First-principles data

At the LC-ωPBE-D3(BJ)/SMD//B3LYP-D4 level, Ge–Si oxidation by H2O2(aq) in SiGe modeled as the Ge(SiH3)(OH)2-SiH3 cluster (6 further explicit waters, etchant at 1 mol/L, multistep oxidation) (remark: this method missed its lab check) shows a Gibbs free energy of the first intermediate (bond intact) relative to the separated reactants at 25 °C of 85.0 kJ mol⁻¹, a Gibbs energy of intermediate II relative to the separated reactants, prior to bond cleavage, 25 °C of 64.4 kJ mol⁻¹, a Gibbs energy of the third intermediate relative to the separated reactants, with the bond broken and nothing in its place, 25 °C of 58.6 kJ mol⁻¹ and a Gibbs energy of the fourth transition state relative to the separated reactants (Ge-O forms, O-O breaks and 2 H transfers, 25 °C) of 105.7 kJ/mol.